According to PET-OMat-S (machine-learned potential), Ti₄TaCo₃ in P4/mmm, #123 (+1.6% uniaxial strain along [110]) has a lowest optical phonon frequency at Γ (imaginary shown as negative) of 63.47 cm-1.
According to DFT (PBEsol), PbCd2ZnSe4 in Pm (-1.2% biaxial strain in the (001) plane) has a lowest optical phonon frequency at Γ (imaginary shown as negative) of 18.18 cm-1.
According to DFT (PBEsol), NiPtCuAl in Pmmm, #47 has a lowest optical phonon frequency at Γ (imaginary shown as negative) of 134.8 cm-1.
At the PET-OMAD-S+D3(BJ) (machine-learned potential) level, As₄S₃O in P1, #1 shows a lowest optical phonon frequency at Γ (imaginary shown as negative) of 43.28 cm-1.
According to DFT (PBEsol), ZrScRh₁₀ in C2/m, #12 (-2.25% uniaxial strain along [100]) has a lowest optical phonon frequency at Γ (imaginary shown as negative) of 91.20 cm-1.
At the DFT (r2SCAN) level, CaCdSi2N4 in I-4 shows a lowest optical phonon frequency at Γ (imaginary shown as negative) of 136.2 cm-1, an average high-frequency dielectric constant of 5.103, a polarization-averaged long-wavelength refractive index of 2.259 and a birefringence n_∥ − n_⊥ relative to the optic axis of -0.054.
At the DFT (PBEsol) level, HfO₂ in C2/m, #12 shows a lowest optical phonon frequency at Γ (imaginary shown as negative) of 74.22 cm-1, a lattice thermal conductivity at 300 K, averaged over x, y and z of 9.501 W/m·K and an average κ_L at 300 K (isotopically pure) of 9.524 W/m·K. In experiments on HfO2 (phase not stated), the thermal conductivity is 1.73 W/(m K) (ceramic, density 9.0 g/cm3).
According to DFT (r2SCAN), zinc-blende CuO (+1.2% uniaxial strain along [110]) has a lowest optical phonon frequency at Γ (imaginary shown as negative) of 316.4 cm-1.
At the PET-MAD-S 1.6 (machine-learned potential) level, CuPdAs in P4/nmm, #129 shows a lowest optical phonon frequency at Γ (imaginary shown as negative) of 61.23 cm-1.
At the PET-OMat-S (machine-learned potential) level, Ta₅Ru in Cmmm, #65 (+4.5% uniaxial strain along [100]) shows a lowest optical phonon frequency at Γ (imaginary shown as negative) of 98.13 cm-1.
At the PET-OMat-S (machine-learned potential) level, Nb₄W in R-3m, #166 shows a lowest optical phonon frequency at Γ (imaginary shown as negative) of 134.7 cm-1.
At the hybrid DFT (HSE06) level, Cs₂NaZnF₆ in Fm-3m, #225 (at 16 GPa) shows a lowest optical phonon frequency at Γ (imaginary shown as negative) of -400.9 cm-1.